Simulation summary

SrIrSiGe2 (space group Fmm2) / r2SCAN meta-GGA / mean nearest-neighbor distance dNN(Si) 2.316 Å
C2SiGe5 (space group Pm) / r2SCAN meta-GGA / mean nearest-neighbor distance dNN(Si) 1.889 Å / mean nearest-neighbor distance dNN(Ge) 2.039 Å